{"compound": "IrCl(CO)3 + H → Ir(CO)3 + HCl reaction with all species adsorbed on Al/Ir-terminated IrAl(110)", "method": "r²SCAN+rVV10//rev-vdW-DF2", "remark": "this method puts whole depositions too far uphill", "ΔE_rxn (species adsorbed separately) [eV]": 1.01}
{"compound": "MoOCl4* → MoCl4* + O* on Mo(110) precovered with 3.6 C2H5/nm²", "system": "1.12 nm² cell", "method": "RPBE//rev-vdW-DF2", "remark": "the barrier may be too high, as the path starts above the reactants' lowest state; the layer rearranges into a higher form than its reference, and a lower one may exist", "transition-state energy relative to the gas-phase reactant [eV]": -2.34, "ΔETS relative to the clean surface (gas-phase reference for both) [eV]": 1.42}
{"compound": "gas-phase reaction Pt(CO)4 → Pt(CO)3 + CO", "method": "a collision-limit estimate on PBE0-D3(BJ)", "remark": "not checked against measurements", "log10 k∞ (s⁻¹), upper bound, 200 °C": 11.1, "log10 k∞ (s⁻¹), upper bound, 300 °C": 12.3}
{"compound": "gas-phase dissociative electron attachment e⁻ + Ge(dmamp)2 → Ge(dmamp) + dmamp⁻", "system": "dmamp: 1-dimethylamino-2-methyl-2-propoxo", "method": "B2GP-PLYP-D3(BJ)//ωB97X-D3(BJ)", "remark": "not checked against measurements", "0 K thermochemical threshold energy [eV]": 2.27}
{"compound": "free-standing (001) slab of tetragonal (P42/nmc) HfO2 with 7 cation layers", "system": "indexed on a 3.6 × 3.6 × 5.2 Å cell, bare", "method": "r²SCAN+rVV10", "remark": "this method missed its lab check", "percentage change from bulk in the separation of cation layers 1 and 2 (labelled from the surface inwards, mean of upper and lower faces) [%]": 1.9, "percentage change from bulk in the separation of cation layers 2 and 3 (labelled from the surface inwards, mean of upper and lower faces) [%]": 0.8, "percentage change from bulk in the separation of cation layers 3 and 4 (labelled from the surface inwards, mean of upper and lower faces) [%]": 0.5}
{"compound": "dissociation step *CH3CH2C(C)(O)CHCC → *CH3CH2C(C)O + *CHCC on the (10-15) facet of Ru", "method": "RPBE//rev-vdW-DF2", "remark": "not checked against measurements", "ΔE_rxn (species adsorbed separately) [eV]": -0.51}
{"compound": "an extra Cu atom in hydrogenated amorphous silicon, with 10% H", "system": "Fermi level at mid-gap", "method": "HSE06 on r²SCAN geometries", "remark": "not checked against measurements; a learned potential made the glass", "most stable charge state [e]": 1}
{"compound": "gas-phase dissociation Hf(NH2)3(NMe2) → Hf(NH2)3 + NMe2", "method": "B2GP-PLYP-D3(BJ)//ωB97X-D3(BJ)", "remark": "not checked against measurements", "0 K bond dissociation energy [eV]": 4.14}
{"compound": "Si0.5Ge0.5(100), with OH on each dimer's Si and H on its Ge, on alternate sides of the row", "system": "O atom (in Cl2HMoO2; bonded to Mo, and to Si and Ge of the surface) of reacted MoO2Cl2 (split into Cl2MoO (on Ge and H) and O (on Ge and Si)), coverage 0.82 per nm²", "method": "r²SCAN ΔSCF on r²SCAN+rVV10 geometries", "remark": "its lab check passed, but had no case like this; one random arrangement of the alloy; other products may be lower", "binding energy Eb of the oxygen 1s level with respect to the vacuum level of the surface without adsorbates (calibrated to one measured line) [eV]": 535.71}
{"compound": "w-aluminum nitride", "system": "Al_N, charge +1, spin 3/2, about C3v symmetry, nucleus: Al with 4 N at 1.87 to 1.90 Å, 4.91 Å from the atom with the most spin, mean of 6 alike", "method": "PBEsol on HSE06 geometries", "remark": "the isotropic part lacks core polarization", "isotropic ²⁷Al HFCC [MHz]": 4.86, "axial part b of the aluminum-27 hyperfine interaction (A∥ = A_iso + 2b) [MHz]": 0.58}
{"compound": "Co2(CO)8(cr)", "system": "molecular crystal, space group P21/m, 4 formula units per primitive cell", "method": "PBE0-D4//rev-vdW-DF2", "remark": "the same calculation in rev-vdW-DF2 missed its lab check on differences between like compounds; melting and decomposition are ignored; this method overstates metal-organics' vapor pressures, on average over tenfold", "log10 of the vapor pressure in Pa at -50 °C": -2.3, "log10 of the vapor pressure in Pa at 0 °C": 1.3, "log10 of the vapor pressure in Pa at 25 °C": 2.6, "log10 of the vapor pressure in Pa at 50 °C": 3.8, "T_sub(P_vap = 1 Torr) [K]": 288}
{"compound": "bare Rh(111)", "system": "aniline adsorbed, 0.99 nm² cell", "method": "RPBE//r²SCAN+rVV10", "remark": "not checked against measurements; its electronic state is in doubt; r2SCAN+rVV10's magnetism here may be an artefact", "energy change on adsorption of the intact molecule (negative if bound) [eV]": -0.69}
{"compound": "N_O in a-InGaZnO4", "system": "at an O site originally bonded to Ga at 1.92 Å, Zn at 2.00 Å, Ga at 2.11 Å, In at 2.25 Å", "method": "HSE06", "remark": "a learned potential made the glass; not checked against measurements, and a related check on crystals missed; a single hole may be bound too weakly; one site in one model", "effective correlation energy U [eV]": -0.29}
{"compound": "Pt(111) (clean surface)", "system": "reaction Ru(tmm)(CO)3 → Ru(tmm)(CO)2* + CO* (Ru(tmm)(CO)3 = tricarbonyl(trimethylenemethane)ruthenium) at a full inhibitor layer of aniline (bound by aniline → aniline*; 1.8 per nm²), 1.67 nm² cell", "method": "r²SCAN+rVV10", "remark": "the inhibitors move aside, over an unknown barrier", "QTAIM charge of the reacting Pt atom at the transition state [e]": -0.01, "QTAIM charge of the reacting Ru atom at the transition state [e]": 0.75, "QTAIM charge of the reacting C atom at the transition state [e]": 0.77}
{"compound": "SiCl4 on anatase TiO2(101) with a fluorinated surface of 5.2 terminal F and 5.2 bridging F per nm²", "system": "coverage 0.86 per nm², intact", "method": "HSE06-D3//r²SCAN+rVV10", "remark": "not checked against measurements", "adsorption energy (negative if bound) [eV]": -0.49}
{"compound": "solid Mo(C2HF2N)(CO)5 (C2HF2N has SMILES [C-]#[N+]C(F)F)", "system": "molecular crystal, space group P-1, 2 formula units per primitive cell, hypothetical packing copied from the Cr analogue", "method": "rev-vdW-DF2", "remark": "this method missed its lab check on differences between like compounds; probably too high, as the crystal has no thermal expansion or disorder; a very soft mode may overstate the entropy and pressure", "Δ_subS at 298 K and 1 bar [J/(mol K)]": 271}
{"compound": "alpha-MgPd3", "system": "r2SCAN structure", "method": "r²SCAN + Boltzmann transport with a constant mean free path", "remark": "not checked against measurements", "transverse orbital magnetoresistance Δρ/ρ at Bλ = 100 T nm (averaged over three axes) [%]": 2.6, "transverse orbital magnetoresistance Δρ/ρ at Bλ = 1000 T nm (averaged over three axes) [%]": 56, "three-axis-averaged longitudinal orbital magnetoresistance at Bλ = 100 T·nm [%]": 1.1, "three-axis-averaged longitudinal orbital magnetoresistance at Bλ = 1000 T·nm [%]": 18}
{"compound": "amorphous In-Ga-Zn oxide (In:Ga:Zn = 2:3:1)", "system": "O atom (bonded to 1 In, 1 Ga and 1 Zn; 3.05 Å from the defect) at an O vacancy (charge +2; the missing O was bonded to 2 In, 1 Ga and 1 Zn; nearest metals Ga at 1.7 Å, Zn at 2.1 Å, In at 2.4 Å, In at 2.5 Å and In at 3.5 Å)", "method": "r2SCAN", "remark": "such values missed their lab check; a learned potential made the glass; includes a lasting rearrangement of the glass", "nuclear quadrupole coupling constant C_Q of ¹⁷O [MHz]": 4.98, "quadrupole asymmetry parameter η": 0.55}
{"compound": "amorphous form of HfF4", "system": "reaction Hf(C2H5)2* + F* + Zn(C2H5)2(g) → Hf(C2H5)3* + ZnF(C2H5)(g) at a top Hf atom (originally bonded to 6 F), 1.39 nm² cell", "method": "rev-vdW-DF2//r²SCAN+rVV10", "remark": "not checked against measurements; one site of one small amorphous model", "reaction energy ΔE for taking up the ligand [eV]": 1.65}
{"compound": "the reaction CH2CCHCC* → CHCCHCC* + H* on Al/Ni-terminated NiAl(110)", "method": "rev-vdW-DF2", "remark": "this method missed its lab check", "Ea from the adsorbed reactant [eV]": 1.13}
{"compound": "4H-silicon carbide", "space_group": "P6_3mc, No. 186", "system": "Sn_C, 4H polytype, hexagonal (h) C site, charge +2, no free-carrier scattering, 1e20 defects/cm³", "method": "r²SCAN + T-matrix and Boltzmann transport", "remark": "this method missed its lab check on dopants that give free carriers; the defect's scattering is probably a little low; rough, as its electronic state depends on the k-points", "lattice thermal conductivity perpendicular to the c axis at 300 K [W m⁻¹ K⁻¹]": 104, "κph(300 K) along c [W m⁻¹ K⁻¹]": 103}
{"compound": "gaseous Sn(OH)(dmamp)⁺", "system": "doublet, cation of: (1-dimethylamino-2-methyl-2-propoxo)(hydroxo)tin", "method": "ωB97X-D3(BJ)", "Hirshfeld charge of the tin atom [e]": 0.72, "Hirshfeld charge on the OH ligand [e]": -0.13, "Hirshfeld charge on the 1-dimethylamino-2-methyl-2-propoxo ligand [e]": 0.41, "Hirshfeld spin population ρ_spin(Sn)": 0.55, "Hirshfeld spin population on the hydroxo ligand": 0.18, "Hirshfeld spin population on the 1-dimethylamino-2-methyl-2-propoxo ligand": 0.27}
{"compound": "electron-induced heterolytic cleavage GeO2 → GeO⁺ + O⁻ in the gas phase", "method": "B2GP-PLYP-D3(BJ)//ωB97X-D3(BJ)", "remark": "not checked against measurements", "0 K thermochemical threshold energy [eV]": 12.57}
{"compound": "beta-gallium oxide", "system": "Mn_Ga, on the Ga site with 6 O neighbours at a mean 2.00 Å, net spin 4 μB at charge 0 and 5 μB at charge -1", "method": "r²SCAN + one-dimensional multiphonon theory with HSE06 coupling", "remark": "from an extrapolated curve; depends on where the coupling is taken; such values missed their lab check badly, and real capture can be far faster", "direct nonradiative multiphonon electron capture cross section at T = 300 K, initial charge state 0 [cm²]": 1.6e-19}
{"compound": "the gas-phase reaction MgMe2 + H2O → MgMe(OH) + CH4", "method": "transition-state theory on PBE0-D3(BJ)", "remark": "not checked against measurements; the reactants first form a complex; the barrier from the reactants' complex may be much higher", "log10(k′/s⁻¹), with k′ the pseudo-first-order rate constant at 100 Pa co-reactant and 400 °C": 6.8}
{"compound": "CH2CH2OH on the (0001) surface of cobalt", "method": "r²SCAN+rVV10//rev-vdW-DF2", "remark": "the same calculation in rev-vdW-DF2 missed its lab check", "formation energy taking CH4(g), H2O(g) and H2(g) as reference states [eV]": 1.73}
{"compound": "isolated neutral Sc–Au atom pair", "system": "lowest electronic state found, classical scattering by the repulsive part of the potential, by centre-of-mass energy", "method": "scalar-relativistic LDA", "remark": "not checked against measurements", "σm at 100 eV [Å²]": 4.28, "σm at 300 eV [Å²]": 2.74, "σm at 1000 eV [Å²]": 1.55, "σm at 3000 eV [Å²]": 0.826}
{"compound": "a free-standing (112) film of 8 cation layers cut from tetragonal (P42/nmc) Hf0.5Zr0.5O2", "system": "indexed on a 3.6 × 3.6 × 5.2 Å cell, Hf and Zr in alternate planes, in-plane lattice relaxed, with areas as cut, bare", "method": "r²SCAN on r²SCAN+rVV10 geometries", "remark": "not checked against measurements; the film left that phase as it relaxed, and what it became depends on the search", "surface excess energy per unit area relative to the parent crystal, averaged over both sides [J/m2]": 1.501, "ΔE vs. bulk monoclinic (P21/c) [meV per cation]": 543.4, "magnitude of the vacuum potential step across the slab [eV]": 0.00}
{"compound": "W/Ta(110) (single adatom, 1.5% biaxial compression)", "method": "PBEsol", "remark": "the same calculation in r2SCAN+rVV10 missed its lab check on metal adatoms", "adsorption energy relative to the free atom (negative = bound) [eV]": -7.245}
{"compound": "the reaction HCO* → CH* + O* on Mo/N-terminated β-Mo2N(001)", "method": "RPBE//rev-vdW-DF2", "remark": "not checked against measurements", "ΔE_rxn (species adsorbed separately) [eV]": -0.96}
{"compound": "Pd5TlP", "space_group": "P4/mmm", "system": "r2SCAN structure", "method": "HSE06 + Boltzmann transport with a constant relaxation time", "remark": "the same calculation in r2SCAN missed its lab check on Hall coefficients for a constant mean free path; the mean Hall coefficient's sign depends on the scattering that is assumed", "ordinary Hall effect (OHE) coefficient in a weak a-axis magnetic field at 295 K (negative for electrons) [×10⁻¹⁰ m³/C]": 1.30, "ordinary weak-field Hall coefficient at 295 K with the field along the c axis (negative for electron-like carriers) [×10⁻¹⁰ m³/C]": 4.17, "orientation-averaged normal Hall coefficient at 295 K (low field, negative for n-type conduction) [×10⁻¹⁰ m³/C]": 2.25}
{"compound": "gas-phase dissociative electron attachment e⁻ + InH2(NHMe) → InH(NHMe) + H⁻", "method": "r²SCAN-D4//ωB97X-D3(BJ)", "remark": "not checked against measurements", "0 K thermochemical threshold energy [eV]": 2.26}